- trigonal Al₂GaN₂As [P3m1, No. 156], neutral N-on-As antisite defect (site 2 of 2), cell size N_atoms = 48: HSE06 density of states N(E) averaged over approximately EF ± 0.4 eV 0.054 states/eV per atom
- orthorhombic IrV₅(100) [Cmmm, No. 65], film 8.5 angstroms in thickness: SG4 E_vac − EF 4.78 eV
- Tl2MnGeCl6 [R-3], neutral Ge-on-Tl antisite, 30-atom cell: HSE06 (remark: not the ground state; doubtful) calculated widest band gap in the vicinity of the Fermi level 1.352 eV
- orthorhombic Al₄AuPtBa₂(010) [Amm2, No. 38], film 6.4 angstroms in thickness: HSE06 density of states N(E) averaged over approximately EF ± 0.2 eV 0.423 states/eV per atom
- orthorhombic Nb₂TaSi₆(001) [C222, No. 21], film 13.1 angstroms in thickness: PBEsol density of states N(E) averaged over approximately EF ± 0.2 eV 0.614 states/eV per atom
- rhombohedral FeLa₂LiO₆ [R3̄, No. 148], Ag-on-Li substitution, 1 in every 4 substituted: r2SCAN (remark: not the ground state) total spin moment per cell 12 Bohr magnetons, maximum spin magnetic moment on a single atom 2.509 Bohr magnetons
- Sc2ZnAl3 [Pmm2]: HSE06 ΔHf -0.51 eV per atom
- tetragonal ordered LaIn₀.₅Ga₀.₅(110) [P4/mmm, No. 123], film 10.7 angstroms in thickness: HISS+SOC calculated energy band gap 0.00 eV
- orthorhombic Al₂Ag₃Au₈(010) [Cmmm, No. 65], film 7.5 angstroms in thickness: r2SCAN+SOC (remark: doubtful: the k-mesh, or the interpolation on it, may be too coarse) E_vac − EF 4.30 eV
- orthorhombic GaIrY(001) [Pnma, No. 62], film 11.5 angstroms in thickness: HSE06 E_vac − EF 2.94 eV
- Ru2Ir2Co3 [Cm]: r2SCAN density of states N(E) averaged over approximately EF ± 0.4 eV 1.011 states/eV per atom, spin polarization near the Fermi level -29.73 %, maximum spin magnetic moment on a single atom 1.994 Bohr magnetons
- monoclinic BiSc₆Se₃(100) [P2₁/m, No. 11], film 10.0 angstroms in thickness: optB88-vdW E_vac − EF 3.16 eV